First-principles data

At the DFT-PBE level, BaSr2MgGe2O8 in P-3m1 shows an elastic stiffness coefficient c33 of 233.7 GPa, an elastic stiffness coefficient c44 of 43.27 GPa, an isotropic Poisson ratio (VRH) of 0.257, an aggregate compressional wave velocity V_P of 5.577 km s⁻¹, a polycrystalline shear wave velocity of 3.188 km s⁻¹ and a Debye temperature from elastic constants of 433.8 K. According to DFT-PBEsol, orthorhombic ZnMg2O3 in Pmmm, #47 (pressurized to 3 GPa) has an ε_s of 12.9.